Computed values

Compound	Symmetry	System	Theory	Remark	Energy of formation [eV per atom]
HfTaTeSSe₂	Pm	superlattice, 2/2 stacking	HSE06	doubtful: it includes the strain energy of another functional's geometry	-1.1